crystal	symmetry	case	experiment	functional	remark	result
diamond cubic Si	Fd-3m	-	zone-centre TO phonon = 520 cm⁻¹ (diamond, degenerate with LO, Raman), zone-centre LO phonon = 508 cm⁻¹ (diamond, 290 K)	r²SCAN-L	-	transverse optical phonon frequency at the Γ point 515 1/cm; zone-centre longitudinal optic mode frequency 515 1/cm
galena (PbS)	Fm-3m	-	zone-centre TO phonon = 65 cm⁻¹ (cubic)	LAK	negative for an imaginary frequency, so the structure is unstable in this method	transverse optical phonon frequency at the Γ point -59.5 1/cm
1T-zirconium disulfide	P-3m1, no. 164	-	-	RPBE	it relaxed far from the starting structure; the highest polar mode's	transverse optical phonon frequency at the Γ point 317 1/cm
zinc blende ZnSe	F-43m, no. 216	-	zone-centre TO phonon = 213 cm⁻¹ (cubic, 298 K, Raman scattering)	AM05	-	transverse optical phonon frequency at the Γ point 205 1/cm
spinel zinc gallate	-	-	-	DFT (PBE)	the highest polar mode's	transverse optical phonon frequency at the Γ point 516 1/cm
potassium fluoride (KF)	Fm-3m, no. 225	-	zone-centre TO phonon = 191 cm⁻¹ (table mostly at 300 K)	B3LYP	-	transverse optical phonon frequency at the Γ point 174 1/cm
K3YF6	P21/c	-	-	DFT (PBEsol)	the highest polar mode's	transverse optical phonon frequency at the Γ point 407 1/cm
CaWO4	I41/a	-	-	HSE06+D3	the highest polar mode's	transverse optical phonon frequency at the Γ point 812 1/cm
orthorhombic palladium diselenide	Pbca, no. 61	-	-	r²SCAN+D4	the highest polar mode's	transverse optical phonon frequency at the Γ point 251 1/cm
monoclinic zinc tungstate	-	-	-	DFT (r2SCAN)	the highest polar mode's	transverse optical phonon frequency at the Γ point 860 1/cm
rock-salt LiBr	Fm-3m	-	zone-centre TO phonon = 170.9 cm⁻¹ (300 K)	optB86b-vdW	-	transverse optical phonon frequency at the Γ point 175 1/cm
wurtzite gallium nitride	-	-	zone-centre TO phonon = 560 cm⁻¹ (wurtzite, E1 (E perpendicular to c))	DFT (LDA)	the highest polar mode's	transverse optical phonon frequency at the Γ point 561 1/cm
rock-salt TmTe	Fm-3m	4f electrons in the valence	zone-centre TO phonon = 115 cm⁻¹ (IR reflectivity)	RPBE	-	transverse optical phonon frequency at the Γ point 108 1/cm
tungsten oxytetrachloride (WOCl4)	I4, no. 79	-	-	DFT (PBE)	the highest polar mode's	transverse optical phonon frequency at the Γ point 814 1/cm
rock salt potassium chloride	-	-	zone-centre TO phonon = 142 cm⁻¹ (infrared reflectivity oscillator fit)	SCAN	-	transverse optical phonon frequency at the Γ point 151 1/cm
antimony selenoiodide (SbSeI)	Pnma, no. 62	-	-	RPBE	it relaxed far from the starting structure; the highest polar mode's	transverse optical phonon frequency at the Γ point 227 1/cm